When BaAlSi2 (#62) is calculated with r2SCAN, the DOS(E_F) is 0.19 per eV per atom.
We ran r²SCAN+U+rVV10 on Cs3TlFe2Cl8 (#5) and found that its separation of the two highest valence bands in the VBM spin channel is 0.73 eV.
We ran r2SCAN on MgIn (P4/mmm) and found that its interband part of Im ε(ω) at a photon energy of 3 eV is 6.7 and its interband part of Im ε(ω) at a photon energy of 5 eV is 1.2.
When Cu2HgSnSeS3 (#8) is calculated with r2SCAN, the elastic modulus c46 is -0.1 GPa.